Computed values

Within hybrid DFT (HSE06), orthorhombic TiMo₂Pt (space group Ama2) (remark: doubtful: it includes the strain energy of another functional's geometry) is found to have a ΔH_f of -0.37 eV atom⁻¹.

Within DFT (r2SCAN), CaNi2AgZn2 (space group P-3m1) is found to have a ΔH_f of -0.10 eV atom⁻¹.

Within PET-MAD-S 1.6 (machine-learned potential), rhombohedral CsYTeSe (space group R3m) is found to have a ΔH_f of -1.85 eV atom⁻¹.

Within WC, tetragonal HfTiNbAu (space group P4mm) is found to have a ΔH_f of -0.29 eV atom⁻¹.

trigonal SrCa₂P₂ (space group P3̄m1) was studied in DFT (r2SCAN), where its ΔH_f equals -1.34 eV atom⁻¹.

tetragonal NbPd₆Sb (space group P4/mmm) was studied in hybrid DFT (HSE06) (remark: doubtful: it includes the strain energy of another functional's geometry), where its ΔH_f equals -0.52 eV atom⁻¹.

orthorhombic Ta₆AgPd₃ (space group Amm2) was studied in PET-OMAD-S (machine-learned potential), where its ΔH_f equals -0.20 eV atom⁻¹.

tetragonal CaTiPt₂In (space group I4̄m2) was studied in PET-MAD-S 1.6 (machine-learned potential), where its ΔH_f equals -0.83 eV atom⁻¹.

Within DFT (LDA), tetragonal Ni₂InSn (space group P4/mmm) is found to have a ΔH_f of -0.13 eV atom⁻¹.

Within DFT (LDA), orthorhombic Ti₃GaB (space group Cmcm) (remark: doubtful: it includes the strain energy of another functional's geometry) is found to have a ΔH_f of -0.45 eV atom⁻¹.

hexagonal AgF₂H (space group P6₃/mmc) was studied in PET-MAD-S 1.6 (machine-learned potential), where its ΔH_f equals -1.40 eV atom⁻¹.

Within MACE-MPA-0 (machine-learned potential), monoclinic Y₂ScNa₃O₆ (space group C2/m) is found to have a ΔH_f of -2.93 eV atom⁻¹.

Within DFT-PBEsol, tetragonal YZrCu (space group P4/nmm) is found to have a ΔH_f of -0.10 eV atom⁻¹.

tetragonal YZnIn₂ (space group P4/mmm) was studied in TPSS (remark: doubtful: it includes the strain energy of another functional's geometry), where its ΔH_f equals -0.41 eV atom⁻¹.

Within r2SCAN+SOC, tetragonal BaPt₂Cu₂ (space group I4/mmm) is found to have a ΔH_f of -0.31 eV atom⁻¹.

CsRbCd2As2 (space group P4mm) was studied in DFT (r2SCAN), where its ΔH_f equals -0.54 eV atom⁻¹.

hexagonal MgMoN₂ (space group P6₃mc) was studied in AM05 (remark: doubtful: it includes the strain energy of another functional's geometry), where its ΔH_f equals -0.79 eV atom⁻¹.

Within DFT (r2SCAN), monoclinic LaYSc₂Au₄Si₄ (space group C2/m) is found to have a ΔH_f of -0.85 eV atom⁻¹.

Within mBEEF, tetragonal AuSn₂In (space group I4/mmm) is found to have a ΔH_f of 0.06 eV atom⁻¹.

half-Heusler ZrPtPb was studied in DFT-PBEsol, where its ΔH_f equals -0.76 eV atom⁻¹.

Within SevenNet-l3i5 (machine-learned potential), rhombohedral ScGa₂Al₂N₅ (space group R3m) is found to have a ΔH_f of -1.06 eV atom⁻¹.

rhombohedral ScAlO₃ (space group R32) was studied in MS1, where its ΔH_f equals -3.36 eV atom⁻¹.

Within DFT (r2SCAN), rhombohedral Ir₄Cu₃ (space group R3) is found to have a ΔH_f of 0.10 eV atom⁻¹.

Within DFT (LDA), MgSc3Ag2 (space group P4/mmm) is found to have a ΔH_f of -0.25 eV atom⁻¹.

Ce2FeCo3P4 (space group C222) was studied in MACE-MPA-0 (machine-learned potential), where its ΔH_f equals -1.01 eV atom⁻¹.

trigonal TeAsF (space group P3m1) was studied in PET-MAD-S 1.6+D3(BJ) (machine-learned potential) (remark: doubtful: it relaxed to a cell whose proportions differ from the given one's by over 8%), where its ΔH_f equals -0.84 eV atom⁻¹.

Within WC, CsRb2GaF6 (space group P-1) (remark: doubtful: it includes the strain energy of another functional's geometry) is found to have a ΔH_f of -2.93 eV atom⁻¹.

Within DFT-PBEsol, orthorhombic Sc₂TiCu₃ (space group Cmmm) is found to have a ΔH_f of -0.17 eV atom⁻¹.

tetragonal LaTi₂Ge₄ (space group I4/mmm) was studied in DFT-PBEsol, where its ΔH_f equals -0.56 eV atom⁻¹.

Within hybrid DFT (HSE06), tetragonal Ir₂PdAl₃ (space group P4/mmm) (remark: doubtful: it includes the strain energy of another functional's geometry) is found to have a ΔH_f of -1.12 eV atom⁻¹.

monoclinic In₂Te₂BrI (space group Cm) was studied in r2SCAN+D3(BJ), where its ΔH_f equals -0.70 eV atom⁻¹.

Within DFT (r2SCAN), tetragonal SrNiRuGe₂ (space group I4̄m2) is found to have a ΔH_f of -0.54 eV atom⁻¹.